Simulation summary

thermal ALD of Ir on Ir(111) from Ir(MeCp)(chd), then NH3, doses: 10 Pa for 2 s then 100 Pa for 10 s, with 5 s purges, chd: 1,3-cyclohexadiene by a mean-field microkinetic model on rev-vdW-DF2 (worse than guessing on published processes) (remark: this model missed its lab check; the model has no sink for the precursor's carbon, so any that stays limits growth; no growth of Ir, with solid C favoured; that may be false, as this functional puts deposition too far uphill) => net growth per cycle of iridium at a deposition temperature of 100 °C 0.00 atoms/nm², net growth per cycle of iridium at a deposition temperature of 200 °C 0.00 atoms/nm², net growth per cycle of iridium at a deposition temperature of 300 °C 0.037 atoms/nm²
gas-phase reaction SiH3(NHEt) → SiH3(NH2) + C2H4 by transition-state theory on ωB97M-V//PBE0-D3(BJ) (remark: not checked against measurements) => log10(k∞/s⁻¹) at 200 °C -19.8, log10(k∞/s⁻¹) at 300 °C -14.0, log10(k∞/s⁻¹) at 400 °C -10.0
amorphous InGaZnO4, Ga atom (bonded to 5 O; to 6 O without the defect; 3.74 Å from the defect) at interstitial H (charge -1; as H on metal; nearest metals Zn at 1.7 Å, Zn at 1.8 Å, In at 2.2 Å, Zn at 2.5 Å and In at 3.2 Å) by HSE06 on r2SCAN geometries (remark: such values missed their lab check; a learned potential made the glass; usually not the lowest form at this charge) => ⁷¹Ga quadrupolar coupling constant C_Q 16.2 MHz
bcc W(110)/O (15.8 atoms/nm²)/bcc W(110) interface, written bottom/top, parallel close-packed rows by PBEsol (remark: the same calculation in r2SCAN missed its lab check; an idealized interface) => lowest work of separation over all cuts 1.19 J/m2
OH-terminated amorphous SiO2 (4.1 OH nm⁻²), reaction O-H* + MoO2Cl2 → O-MoO2Cl* + HCl at a full inhibitor layer of 1,3-dimethylimidazol-2-ylidene (bound by IMe + H* → C5H9N2*; 0.7 per nm²), in-plane cell area 1.45 nm² by r2SCAN+rVV10 (remark: one patch of a glass that a learned potential made; the slab has a lower form) => Bader charge of the reacting H atom at the transition state 0.50 e, Bader charge of the reacting Mo atom at the transition state 2.59 e, Bader charge of the reacting Cl atom at the transition state -0.58 e
rock salt titanium nitride by r2SCAN => a-axis length 4.2322 angstrom; vs lab value: a = 4.241 Å (NaCl type, 298 K, 50.0 at.% N)
clean, stepped (001) surface of silicon (2×1, SB steps, rebonded edge), reaction SiH3CH3(g) → SiH2CH3* + H* (dissociative adsorption) at two neighbouring rebonded atoms at a step's foot (bare Si and bare Si), in-plane supercell area 4.73 nm² by transition-state theory on r2SCAN+rVV10 (remark: this method missed its lab check on barriers; the steps were kept buckled, though a level form with spins is lower in some methods) => log₁₀ of the rate of crossing the barrier from the gas, per free site, in s⁻¹, at p = 1 Torr and T = 400 °C 4.5, log₁₀ of the rate of crossing the barrier from the gas, per free site, in s⁻¹, at p = 1 Torr and T = 600 °C 4.0, log₁₀ of the rate of crossing the barrier from the gas, per free site, in s⁻¹, at p = 1 Torr and T = 800 °C 3.7, log₁₀ of the rate of crossing the barrier from the gas, per free site, in s⁻¹, at p = 1 Torr and T = 1000 °C 3.5
Mo in place of one Cu atom in the top plane of the Cu(100) surface by RPBE on rescaled rev-vdW-DF2 geometries (remark: the same calculation in rev-vdW-DF2 missed its lab check on pure metals; magnetic, but relaxed without spin) => energy to replace one copper atom with molybdenum using the elemental solids as reservoirs 2.61 eV, segregation energy relative to the equivalent site 5.4 Å below the surface (negative if this site is favored) 0.92 eV
cubic hafnium nitride (Fm-3m, #225), V_Hf–H complex, H coordinated by 1 N, vacancy formation energy included, H referenced to H2 gas and removed Hf to elemental Hf by PBEsol on rescaled r2SCAN geometries (remark: not checked against measurements) => solution energy without ZPE correction 2.99 eV, solution energy including r2SCAN zero-point energy 3.14 eV
AlHMe2 adsorbed on Ru(0001), with a quarter layer of O in hcp hollows (2×2), coverage 0.99 per nm², reacted: split into AlCH4 (on O and Ru) and CH3 (on Ru), 1 Al-C bond opened by r2SCAN+rVV10 (remark: not checked against measurements; counts from the monomer, though the vapour can be largely dimers; other products may be lower) => E_ads for reactive adsorption from the gas phase (negative if exothermic) -3.25 eV
HfZrO4 (Pc), Pt on Hf's site, net spin 0 μB at charge -2 and 1 μB at charge -3, in a metastable form at charge -3 by HSE06 (remark: one charge is never the lowest (negative U); such energies were too low in their lab check) => vertical absorption energy for exciting an electron from the defect at charge -3 to the conduction band 2.30 eV
β-Si3N4 (P63/m), B on Si's site next to C on N's site, charge 0, on the N site with 3 Si at 1.73 Å, atom: B with 3 N at 1.58 to 1.63 Å and 1 C at 1.75 Å, part of the defect by HSE06 ΔSCF on r2SCAN geometries (remark: such values missed their lab check, which had only other elements) => B 1s BE shift referenced to the boron-on-silicon defect with charge -1 -0.03 eV
reaction MoCpCl2* → MoCpCl* + Cl* on Mo(110) by optB88-vdW//rev-vdW-DF2 (remark: the same calculation in rev-vdW-DF2 missed its lab check; the saddle has no imaginary mode on a rigid slab; the saddle is mainly another motion than the bond's breaking) => ETS − EIS, with the adsorbed reactant as initial state 0.22 eV
polar orthorhombic (Pca21) ZrO2 with Yb on 6.25% of the cation sites and compensating vacancies on 1.56% of the O sites, stress-free, one quasi-random Zr30Yb2O63 cell, uniform polarization reversal with the polar and spacer layers swapping roles by HSE06 on r2SCAN+rVV10 geometries (remark: 4f levels left out) => calculated electronic band gap (at the transition state) 5.18 eV
the aqueous cleavage of the Ge-Ge bond of GeH(OH)2-GeH3 (a cluster model of germanium) by F⁻, 3 further explicit waters, etchant at 1 mol/L, an alternative to the lowest path found, associative path by ωB97M-V/SMD//B3LYP-D4 (remark: this method missed its lab check; ωB97M-V's barriers for Ge and SiGe are far above those from measured etch rates) => ΔG‡ at 25 °C (maximum rise in G from the reactants or any prior minimum) 123.6 kJ/mol
TiO2 anatase, I41/amd film in (112) orientation, strained 0% along both in-plane directions by HSE06 on r2SCAN+rVV10 geometries (remark: not checked against measurements) => calculated electronic band gap 3.69 eV
cyclic adsorbate cyclo[CCHCH2CHCHCHCH2CH] on a Rh(111) slab by rev-vdW-DF2 (remark: this method missed its lab check) => E_f (vs. CH4(g), H2(g)) 6.69 eV
CH3NCH2 adsorbed on Si-terminated NiSi2(111) by detailed balance with unit sticking on optB88-vdW//rev-vdW-DF2 (remark: the same calculation in rev-vdW-DF2 missed its lab check on binding energies) => common logarithm of the desorption rate coefficient k_des in s⁻¹ at 200 °C 3.2, common logarithm of the desorption rate coefficient k_des in s⁻¹ at 300 °C 5.7, common logarithm of the desorption rate coefficient k_des in s⁻¹ at 400 °C 7.4
HF-induced splitting of NbO(OH)2-ONbO(OH)2 (Nb2O5 model cluster) at its Nb–O bond under aqueous conditions, plus 3 explicit H2O, etchant conc. 1 M, route beginning with attachment of the incoming group to the metal by LC-ωPBE-D3(BJ)/SMD//B3LYP-D4 (remark: this method missed its lab check; no saddle was found, so a constrained structure stands in for it; includes the metal's uptake of water; the metal may hold too few waters; forms with a further bridge, which can be much lower, were left out) => Gibbs free energy change ΔG on going from the separated reactants to the second TS (Nb–O scission) at 25 °C -10.1 kJ/mol
OH-terminated amorphous Al2O3 (7.2 OH nm⁻²), reaction O-H* + MoOCl4 → O-MoOCl3* + HCl at a full inhibitor layer of butylphosphonic acid (bound by BuPO3H2 + OH* → PC4H10O3* + H2O; 5.4 per nm²), less one molecule per cell,, 1.11 nm² slab cell, gas phase at 10 Pa by transition-state theory on r2SCAN+rVV10 (remark: not checked against measurements; from a constrained structure, not a true saddle; one patch of a glass that a learned potential made; the reference layer relaxed to a lower form; the slab has a lower form; the true top may be higher; with estimated vibrations) => log10 of net reaction events per site per second at 250 °C, disregarding competing reactions -8.1, log10 of net reaction events per site per second at 400 °C, disregarding competing reactions -6.4, log10 of net reaction events per site per second at 550 °C, disregarding competing reactions -5.3
monoclinic HfO2 (P21/c), Te on O's site, on the O site with 4 Hf neighbours at a mean 2.20 Å, net spin 1 μB at charge +5 and 0 μB at charge +4, in a metastable form at charge +4 by r2SCAN (remark: it has rearranged away from the named sites; one charge is never the lowest (negative U); an unsure charge correction; this method missed its lab check) => (5+/4+) charge transition level above the VBM 0.54 eV, (5+/4+) charge transition level below the CBM 4.05 eV
cubic tantalum (Im-3m, #229), compressed along the [111] axis, cell otherwise free to relax by r2SCAN (remark: past the first instability in r2SCAN) => frequency of the softest non-translational phonon mode in a small supercell under 10% compressive strain (negative values denote imaginary modes) -0.79 THz, frequency of the softest non-translational phonon mode in a small supercell under 12% compressive strain (negative values denote imaginary modes) -1.81 THz, frequency of the softest non-translational phonon mode in a small supercell under 20% compressive strain (negative values denote imaginary modes) -2.55 THz, frequency of the softest non-translational phonon mode in a small supercell under 30% compressive strain (negative values denote imaginary modes) -5.46 THz
Sr2TiO4 in the Ruddlesden-Popper structure, I4/mmm film in (001) orientation, strained -2% along both in-plane directions by r2SCAN+rVV10 (remark: not checked against measurements) => ΔE_strain relative to the unstrained structure 73.0 meV per formula unit, mean in-plane stress (positive for tension) -6.5 GPa
reaction TiF3(g) + e⁻ → TiF2⁺(g) + F(g) + 2e⁻ by B2GP-PLYP-D3(BJ)//ωB97X-D3(BJ) (remark: not checked against measurements) => minimum energy thermochemically required for the reaction at 0 K 14.20 eV
CuInP2S6-type monolayer CuInP2S6, uniform polarization reversal at fixed lattice, at the transition state by r2SCAN+rVV10 (remark: not checked against measurements) => shortest In-S bond distance (In coordination number 6) 2.61 angstrom, distance from 6-coordinate In to its farthest S neighbor 2.73 angstrom, shortest Cu-S bond distance (Cu coordination number 6) 2.35 angstrom, distance from 6-coordinate Cu to its farthest S neighbor 3.11 angstrom
orthorhombic YAlSi (Cmcm, #63), r2SCAN-optimized geometry with lattice parameters a < c < b by LAK => ⟨vF⟩ 7.68 ×10⁵ m/s
polar orthorhombic (Pca21) ZrO2 with Ce on 6.25% of the cation sites, with the dopants filling adjacent cation planes in turn, normal to the polar phase's b axis, stress-free, Zr30Ce2O64 cell by HSE06 (remark: not checked against measurements) => arithmetic mean of the Voigt and Reuss bulk moduli 205 GPa, shear modulus (Voigt–Reuss–Hill average) 104 GPa
the gas-phase dissociative ionization e⁻ + Y(OH) → Y + OH⁺ + 2 e⁻ by PBE0-D3(BJ)//ωB97X-D3(BJ) (remark: not checked against measurements; an atom's spin-orbit lowering may be too small) => minimum energy thermochemically required for the reaction at 0 K 18.39 eV
electron-induced dipolar dissociation of gaseous InH3(NH3) into H⁻ and InH2(NH3)⁺ by ωB97M-V//ωB97X-D3(BJ) (remark: not checked against measurements) => minimum energy thermochemically required for the reaction at 0 K 8.02 eV
MoF6 adsorbed on bare CoSi2(111), ending in a Si-Co-Si trilayer, coverage 0.91 per nm², reacted: split into MoF4 (on Co and Si) and 2 × F (on Si), 2 Mo-F bonds opened by r2SCAN+rVV10 (remark: not checked against measurements; other products may be lower) => E_ads for reactive adsorption from the gas phase (negative if exothermic) -3.44 eV
the gas-phase reaction InCl2(OEt) → InCl2 + OEt by a collision-limit estimate on CCSD(T)//PBE0-D3(BJ) (remark: not checked against measurements) => log10 k∞ (s⁻¹), upper bound, 200 °C -13.0, log10 k∞ (s⁻¹), upper bound, 300 °C -7.3, log10 k∞ (s⁻¹), upper bound, 400 °C -3.3
Σ3 (110) twist grain boundary in rock-salt MgO by PBEsol (remark: not checked against measurements; the cut leaves faces that lie above the crystal's plain ones) => work of separation (W_sep) 2.49 J/m2